DFT results

magnesium titanium oxide Mg<sub>2</sub>TiO<sub>4</sub> in P-3m1; r²SCAN; lowest optical phonon frequency at Γ (imaginary shown as negative): 94.52 cm-1; one-third of the trace of the high-frequency dielectric tensor: 3.286; zero-frequency electronic refractive index (directional average): 1.813; birefringence (n<sub>e</sub> − n<sub>o</sub>): 0.064; vs experiment: Mg2TiO4 (cubic, Fd-3m): refractive index 1.959 (at 589 nm)